Simulation summary

Within DFT-LDA, hexagonal Ta3V3SiGe2 (P-62m) (remark: doubtful: it includes the strain energy of another functional's geometry) is found to have a formation energy from the elements of -0.4 eV/atom.
Within hybrid DFT (HSE06), triclinic K2Sn4Se5S3 (P1) is found to have a formation energy from the elements of -0.7 eV/atom.
monoclinic Pd8Zn2Sb (C2/m) was studied in hybrid DFT (HSE06) (remark: doubtful: it includes the strain energy of another functional's geometry), where its formation energy from the elements equals -0.6 eV/atom.
Within MACE-MPA-0 (machine-learned potential), orthorhombic PbAl2SnO6 (Amm2) is found to have a formation energy from the elements of -2.2 eV/atom.
monoclinic Mg2CdO3 (C2/c) was studied in MACE-MPA-0 (machine-learned potential), where its formation energy from the elements equals -2.2 eV/atom.
Within DFT (PBEsol), tetragonal Rb2KTcO4 (I-4) is found to have a formation energy from the elements of -1.6 eV/atom.
orthorhombic Yb2AgAuIn4 (Amm2) was studied in r2SCAN+SOC, where its formation energy from the elements equals -0.5 eV/atom.
tetragonal La4Ni5PtMn2Si8 (I-42m) was studied in DFT (r2SCAN), where its formation energy from the elements equals -0.8 eV/atom.
monoclinic ThPbI2Br4 (Cc) was studied in MS1 (remark: doubtful: it includes the strain energy of another functional's geometry), where its formation energy from the elements equals -1.4 eV/atom.
Within MACE-MPA-0 (machine-learned potential), monoclinic La4Zn4AlIn3 (Pm) is found to have a formation energy from the elements of -0.5 eV/atom.
Within MACE-MPA-0 (machine-learned potential), cubic MgRuNiGa (F-43m) is found to have a formation energy from the elements of -0.3 eV/atom.
chalcopyrite CdSnP2 was studied in PET-MAD-S 1.6 (machine-learned potential), where its formation energy from the elements equals -0.2 eV/atom. Measurements on it find a formation enthalpy of -89.8 kJ/mol.
tetragonal CoNiCu3Al5 (P4mm) was studied in DFT (r2SCAN), where its formation energy from the elements equals -0.4 eV/atom.
monoclinic ordered CaAs0.25P1.75 (Cm) was studied in MACE-MPA-0 (machine-learned potential), where its formation energy from the elements equals -0.7 eV/atom.
Within DFT (PBEsol), Ni2AuCu8 (C2/m) is found to have a formation energy from the elements of 0.0 eV/atom.
Within vdW-DF-cx, TiMo2Al (F-43m) (remark: doubtful: it includes the strain energy of another functional's geometry) is found to have a formation energy from the elements of -0.2 eV/atom.
Within DFT (r2SCAN), tetragonal Zr5AgIn4 (P4/mmm) is found to have a formation energy from the elements of -0.4 eV/atom.
Ti5Ni3 (Im-3m) was studied in DFT-LDA, where its formation energy from the elements equals -0.3 eV/atom.
Within PET-MAD-S 1.6 (machine-learned potential), orthorhombic Ta4Nb5W (Amm2) is found to have a formation energy from the elements of 0.0 eV/atom.
monoclinic Cu2Sb2Se5 (C2/m) was studied in DFT-LDA (remark: doubtful: it includes the strain energy of another functional's geometry), where its formation energy from the elements equals 0.0 eV/atom.
NiTi martensite was studied in DFT-LDA (remark: doubtful: it includes the strain energy of another functional's geometry), where its formation energy from the elements equals -0.4 eV/atom. Measurements on NiTi (B2, Pm-3m) find a formation enthalpy of -67 kJ/mol.
Within hybrid DFT (HSE06), cubic Ba2RuAlO6 (Fm-3m) (remark: not the ground state) is found to have a formation energy from the elements of -2.3 eV/atom.
orthorhombic Mg2LaPrPt2In6 (Pmm2) was studied in DFT (r2SCAN) (remark: doubtful: it includes the strain energy of another functional's geometry), where its formation energy from the elements equals -0.7 eV/atom.
Within DFT (PBEsol), monoclinic PbSnSTe (Cm) is found to have a formation energy from the elements of -0.4 eV/atom.
Within vdW-DF, monoclinic Na2ScSbSe4 (P2/m) is found to have a formation energy from the elements of -1.2 eV/atom.
Within DFT-LDA, monoclinic Y4HfZrAs5P (Cm) (remark: doubtful: it includes the strain energy of another functional's geometry) is found to have a formation energy from the elements of -1.5 eV/atom.
Within PET-OMAD-S (machine-learned potential), hexagonal Sc6RuTe2 (P-62m) is found to have a formation energy from the elements of -0.8 eV/atom.
tetragonal Y5ScIn2N2 (I4/mmm) was studied in DFT (PBEsol), where its formation energy from the elements equals -1.1 eV/atom.
monoclinic In3GaAl4Sb7As (Pm) was studied in vdW-DF2, where its formation energy from the elements equals -0.2 eV/atom.
Within MS0, tetragonal Rh5Pt (P4/mmm) (remark: doubtful: it includes the strain energy of another functional's geometry) is found to have a formation energy from the elements of 0.0 eV/atom.
Within MS1, tetragonal K4AgAuBr10 (P4mm) is found to have a formation energy from the elements of -1.1 eV/atom.
Within r2SCAN+SOC, hexagonal Ba2Pt3Zn6 (P-62m) (remark: doubtful: it includes the strain energy of another functional's geometry) is found to have a formation energy from the elements of -0.5 eV/atom.